Calculated properties

Compound & Space group & System & Method & Remark & Result \\
\hline
InPdMg$_5$ & #123 & - & GGA-PBEsol & - & bulk modulus B 52 GPa \\
HfTiRuPtSb2 & Cc & +2.4% uniaxial strain along [010], other dimensions held & DSH+SOC & - & calculated band gap 1.25 eV \\
Fe$_2$Sr$_2$OS$_2$Cl$_2$ & #139 & uniaxially strained by -1% along [001] & r²SCAN & without LO-TO splitting & highest Γ-point phonon frequency 351 1/cm \\
Zn$_2$CdS$_3$ & #9 & at 4 GPa & HSE & - & calculated band gap 2.97 eV \\
Ga$_3$PtLa & #42 & - & HSE & - & volume per atom 20.2 Å3/atom \\
W$_2$Ti$_2$C$_3$ & #139 & - & r²SCAN & - & density of states within about 0.2 eV of the Fermi energy 0.484 states/eV per atom \\
AuSrO$_2$ & #12 & - & HSE & - & mean distance d$_{avg}$ of the 6 nearest atoms from the Sr site 2.590 angstrom \\
AlBaPdSi2 & I-4m2 & - & GGA-PBEsol & - & volume per atom 19.5 Å3/atom \\